N3NbTa2 in R32 was studied in r2SCAN, where its energy of mixing from TaN and NbN in the P-6m2 structure equals -2.851 meV/atom.